Simulation summary

PBEsol predicts that CaFeCoP₂ in I-4m2 has a C33 of 128.5 GPa, a C44 of 109.8 GPa, a ν_VRH of 0.180, a polycrystalline longitudinal sound velocity of 6.856 km/s, a transverse sound velocity vt of the polycrystalline aggregate of 4.284 km/s and an elastic Debye temperature θD of 588.7 K.
PBEsol gives CaAl₂Si₂O₈ in P-3 a C33 of 158.8 GPa, a C44 of 35.74 GPa, a ν_VRH of 0.303, a polycrystalline longitudinal sound velocity of 7.664 km/s, a transverse sound velocity vt of the polycrystalline aggregate of 4.072 km/s and an elastic Debye temperature θD of 578.8 K. In the lab, CaAl2Si2O8 (Ca-feldspar, P-1) shows a Poisson's ratio of 0.303. In the lab, CaAl2Si2O8 (P-1) shows a Debye temperature of 546 K (298 K, from elastic constants). In the lab, CaAl2Si2O8 (anorthite, P-1) shows a longitudinal speed of sound of 7.28 km/s (polycrystal, 298 K, hot-isostatic-pressed, ambient pressure, ultrasonic interferometry) and a transverse speed of sound of 3.8 km/s.
PBEsol gives ZnHf₄InC₂ in P-6m2 a C33 of 236.1 GPa, a C44 of 53.11 GPa, a ν_VRH of 0.263, a polycrystalline longitudinal sound velocity of 4.552 km/s, a transverse sound velocity vt of the polycrystalline aggregate of 2.583 km/s and an elastic Debye temperature θD of 335.2 K.
AM05 gives CdSiF₆ in R-3 a C33 of 78.12 GPa, a C44 of 38.89 GPa, a ν_VRH of 0.144, a polycrystalline longitudinal sound velocity of 3.518 km/s, a transverse sound velocity vt of the polycrystalline aggregate of 2.268 km/s and an elastic Debye temperature θD of 324.2 K.
LDA gives La₃SbBi₂ in P-3m1 a C33 of 81.01 GPa, a C44 of 50.06 GPa, a ν_VRH of 0.274, a polycrystalline longitudinal sound velocity of 3.558 km/s, a transverse sound velocity vt of the polycrystalline aggregate of 1.987 km/s and an elastic Debye temperature θD of 203.6 K.
r2SCAN predicts that Cd₂YSnN in P4/mmm has a C33 of 190.9 GPa, a C44 of 46.97 GPa, an orientationally averaged unscreened plasma frequency of 3.562 eV, an in-plane Drude plasma frequency of 3.776 eV, a c-axis Drude plasma frequency of 3.089 eV and a (ρλ)_avg over directions of 30.06 10⁻¹⁶ Ω m².
PBEsol predicts that TiNbNi2Zn2 in P-3m1 has a C33 of 318.9 GPa, a C44 of 55.56 GPa, an orientationally averaged unscreened plasma frequency of 4.365 eV, an in-plane Drude plasma frequency of 3.372 eV, a c-axis Drude plasma frequency of 5.867 eV and a (ρλ)_avg over directions of 12.91 10⁻¹⁶ Ω m².
PBEsol predicts that PbCdSe₂ in R-3m has a C33 of 86.50 GPa, a C44 of 30.15 GPa, a ν_VRH of 0.326, a polycrystalline longitudinal sound velocity of 3.486 km/s, a transverse sound velocity vt of the polycrystalline aggregate of 1.773 km/s and an elastic Debye temperature θD of 201.7 K.
PBEsol predicts that Mg₂La₂Sb₂N in I4/mmm has a C33 of 142.8 GPa, a C44 of 24.69 GPa, a ν_VRH of 0.248, a polycrystalline longitudinal sound velocity of 4.472 km/s, a transverse sound velocity vt of the polycrystalline aggregate of 2.588 km/s and an elastic Debye temperature θD of 299.0 K.
HSE06 gives PtAl4Si in P4/mmm a C33 of 165.8 GPa, a C44 of 90.24 GPa, a ν_VRH of 0.271, a polycrystalline longitudinal sound velocity of 6.077 km/s, a transverse sound velocity vt of the polycrystalline aggregate of 3.408 km/s and an elastic Debye temperature θD of 435.9 K.
LDA gives PbGe₂SeTe₂ in P3m1 a C33 of 53.84 GPa, a C44 of 35.42 GPa and a ν_VRH of 0.226.
PBEsol gives Ba2ZnAu in P3m1 a C33 of 28.39 GPa, a C44 of 4.14 GPa, an orientationally averaged unscreened plasma frequency of 2.688 eV, an in-plane Drude plasma frequency of 2.731 eV, a c-axis Drude plasma frequency of 2.599 eV and a (ρλ)_avg over directions of 20.57 10⁻¹⁶ Ω m².
PBEsol predicts that ordered Zr₀.₅Ti₀.₅Cu₂In in P4/mmm has a C33 of 171.1 GPa, a C44 of 86.43 GPa, a ν_VRH of 0.319, a polycrystalline longitudinal sound velocity of 4.972 km/s, a transverse sound velocity vt of the polycrystalline aggregate of 2.563 km/s and an elastic Debye temperature θD of 344.1 K.
PBEsol predicts that Ti₃RuAl₂ in P4/mmm has a C33 of 124.4 GPa, a C44 of 70.87 GPa, an orientationally averaged unscreened plasma frequency of 3.536 eV, an in-plane Drude plasma frequency of 3.888 eV, a c-axis Drude plasma frequency of 2.699 eV and a (ρλ)_avg over directions of 10.37 10⁻¹⁶ Ω m².
HISS predicts that Na₂LiAu₃C₆ in R32 has a C33 of 472.6 GPa, a C44 of 2.76 GPa, a highest phonon frequency at q = 0 for the cell used in the calculation of 2131 1/cm and a ν_VRH of 0.293.
PBEsol gives AgMg₂InO₄ in I-42m a C33 of 138.3 GPa, a C44 of 35.31 GPa, a ν_VRH of 0.395, a polycrystalline longitudinal sound velocity of 5.311 km/s, a transverse sound velocity vt of the polycrystalline aggregate of 2.214 km/s and an elastic Debye temperature θD of 311.1 K.